First-principles data

compound  space group  case  method  remark  result
Lu3Th  #194  -  r2SCAN  -  computed bandgap energy 0.00 eV
CF4  #15  (111) surface  r2SCAN+rVV10  -  surface energy σ 0.10 J/m^2
inverse perovskite Eu3PbO  -  -  r2SCAN  -  computed bandgap energy 0.00 eV
Ag2SiTe3  #44  -  r2SCAN+rVV10  -  density 5.79 g/cm3; E_hull (compound itself excluded from the hull) 40 meV/atom; cohesive energy of the solid 3.16 eV atom⁻¹; DOS at E_F 0.12 per eV per atom
KClO2  #63  -  HSE06  -  computed minimum vertical gap between the valence and conduction bands 4.73 eV
CrGe  #198  (110) surface  r2SCAN  -  surface energy σ 1.02 J/m^2
Cu3MoSe4  #215  -  the RPA on a reaction (on r2SCAN's orbitals, with some energies from r2SCAN)  from its rivals  V_avg (RPA, vs. Li, lower cutoff 0.05 V) 1.56 V
Tc4Co11Ge5  R-3m  -  r2SCAN  -  volume 12.3 Å³ per atom
Ca4MnO5  I4/m  -  r2SCAN+U  -  formation energy per atom -3.01 eV atom⁻¹
LaPS3  #33  -  r2SCAN  -  computed bandgap energy 1.21 eV
Co3Al2B2  #65  (061) surface  r2SCAN  -  work function φ 4.81 eV
Ti4BeN2  Cmcm  temperature: 300  Boltzmann equation in PET-MAD, on a structure that the potential relaxed and DFT didn't  -  mode-averaged relative phonon linewidth ⟨Γ/ω⟩ (MLFF + BTE, 300 K) 0.41 %; κ_C/(κ_P + κ_C) at room temperature (phonon BTE, ML potential) 0.85 %; four-phonon scattering fraction for heat-carrying phonons at room temperature (BTE, MLIP) 3.5 %; phonon mean-free-path at a normalised accumulated thermal conductivity of 0.5 at room temperature (Peierls–Boltzmann equation, ML interatomic potential) 95.7 nm
InSnF3  Cm  -  r2SCAN+rVV10  -  formation energy per atom -2.18 eV atom⁻¹
Ti2Fe4Al3  P-3m1  -  r2SCAN+DMFT at 600 K with a fixed double counting  -  smaller of the magnetic-ion shares of the valence and conduction band edge states in DMFT, taken as 0 when no gap exists or a wide band sets it 0.00 %; mean long-time local moment on iron in dynamical mean-field theory 0.14 μB
Ni6AlGe  #225  -  r2SCAN  -  computed bandgap energy 0.00 eV
Fe3Ga3Ge2  P-1  -  r2SCAN  -  density 7.66 g/cm3; E_hull (compound itself excluded from the hull) 168 meV/atom; cohesive energy of the solid 3.70 eV atom⁻¹; DOS at E_F 0.41 per eV per atom